Calculated properties

We ran scalar-relativistic MP2 on an isolated neutral S–Cl atom pair (lowest electronic state found, head-on collision, by centre-of-mass energy) (remark: not checked against measurements) and found that its distance of closest approach r_0 at E = 1 eV is 1.553 Å, its distance of closest approach r_0 at E = 3 eV is 1.490 Å, its distance of closest approach r_0 at E = 10 eV is 1.358 Å, its distance of closest approach r_0 at E = 30 eV is 1.179 Å, its distance of closest approach r_0 at E = 100 eV is 0.936 Å and its distance of closest approach r_0 at E = 300 eV is 0.667 Å.